{"compound": "monoclinic Li3Co2FeO6", "space_group": "C2/m, no. 12", "method": "r2SCAN+U", "energy lowering from the most stable collinear to a spiral spin structure [meV per magnetic atom]": 0.0, "angle away from parallel or antiparallel alignment for the spiral's nearest rotating spins [°]": 0.00, "spin-spiral rotation angle per unit length [° per nm]": 0}